Computed values

DFT (r2SCAN) run on amorphous In-Zn mixed oxide with a molar In-to-Zn ratio of 2:1, In atom (bonded to 5 O; 2.82 Å from the defect) at interstitial H (charge -1; as a hydroxyl; nearest metals Zn at 2.4 Å, Zn at 2.6 Å, In at 2.7 Å, In at 2.8 Å and In at 2.8 Å) (remark: such values missed their lab check, which had only other elements; a learned potential made the glass; it may ionize in a larger cell; metals trap two of the electrons, and in HSE06 such forms are almost never as stable as charge +1) finished: QCC C_Q for In-115 = -94 MHz, ηQ = 0.86
LAK on r²SCAN geometries run on amorphous In-Zn mixed oxide with a molar In-to-Zn ratio of 5:1, In atom (bonded to 5 O and 1 H; to 5 O without the defect; 1.83 Å from the defect) at interstitial H (charge -1; as H on metal; nearest metals In at 1.7 Å, In at 1.8 Å, In at 2.7 Å, Zn at 3.4 Å and Zn at 3.6 Å) (remark: such values missed their lab check, which had only other elements; a learned potential made the glass; usually not the lowest form at this charge) finished: QCC C_Q for In-115 = 205 MHz
DFT (r2SCAN) run on amorphous In2O3, In atom (bonded to 5 O; 2.94 Å from the defect) at interstitial H (charge -1; as a hydroxyl; nearest metals In at 2.4 Å, In at 2.5 Å, In at 2.7 Å, In at 2.9 Å and In at 2.9 Å) (remark: such values missed their lab check, which had only other elements; a learned potential made the glass; it may ionize in a larger cell; metals trap two of the electrons, and in HSE06 such forms are almost never as stable as charge +1; includes a lasting rearrangement of the glass) finished: QCC C_Q for In-115 = 265 MHz, ηQ = 0.78
DFT (r2SCAN) run on non-crystalline In–Ga–Zn oxide with [In]:[Ga]:[Zn] = 3:1:1, In atom (bonded to 6 O; 2.91 Å from the defect) (the higher in coupling of 2 such) at interstitial H (charge +1; as a hydroxyl; nearest metals Ga at 2.4 Å, In at 2.6 Å, Ga at 2.6 Å, In at 2.9 Å and In at 2.9 Å) (remark: such values missed their lab check, which had only other elements; a learned potential made the glass) finished: QCC C_Q for In-115 = -189 MHz, ηQ = 0.46
HSE06 on r²SCAN geometries run on amorphous In-Ga mixed oxide with a molar In-to-Ga ratio of 3:1, In atom (neighbours O at 2.08, 2.13, 2.17, 2.19, 2.42 and 2.44 Å; nearest metal In at 3.27 Å; 2.18 Å from the defect) at an O vacancy (charge +2; the missing O was bonded to 4 In; nearest metals In at 2.1 Å, In at 2.2 Å, In at 2.4 Å, In at 2.6 Å and In at 3.5 Å) (remark: such values missed their lab check, which had only other elements; a learned potential made the glass; the structure isn't a minimum in HSE06) finished: QCC C_Q for In-115 = 311 MHz, ηQ = 0.43
DFT (r2SCAN) run on non-crystalline In–Ga–Zn oxide with [In]:[Ga]:[Zn] = 2:3:1, In atom (bonded to 6 O at 2.04 to 2.38 Å), pristine, quenched model 7 (remark: such values missed their lab check, which had only other elements; a learned potential made the glass) finished: QCC C_Q for In-115 = -102 MHz, ηQ = 0.32
HSE06 on r²SCAN geometries run on amorphous In-Ga mixed oxide with a molar In-to-Ga ratio of 2:1, In atom (bonded to 5 O at 2.05 to 2.41 Å), pristine, quenched model 5 (remark: such values missed their lab check, which had only other elements; a learned potential made the glass) finished: QCC C_Q for In-115 = 326 MHz
DFT (r2SCAN) run on amorphous In-Ga-Zn oxide (In:Ga:Zn = 3:2:1), In atom (bonded to 5 O at 2.01 to 2.35 Å), defect-free, quenched sample 8 (remark: such values missed their lab check, which had only other elements; a learned potential made the glass) finished: QCC C_Q for In-115 = -301 MHz, ηQ = 0.73
HSE06 on r²SCAN geometries run on non-crystalline In–Ga–Zn oxide with [In]:[Ga]:[Zn] = 10:1:1, In atom (bonded to 5 O; 3.81 Å from the defect) at an O vacancy holding one H (charge -1; as H on metal; the missing O was bonded to 2 In and 1 Ga; nearest metals In at 1.6 Å, In at 2.1 Å, Ga at 2.4 Å, Zn at 3.6 Å and In at 3.9 Å) (remark: such values missed their lab check, which had only other elements; a learned potential made the glass; it may ionize in a larger cell; metals trap two of the electrons, and in HSE06 such forms are almost never as stable as charge +1) finished: QCC C_Q for In-115 = 248 MHz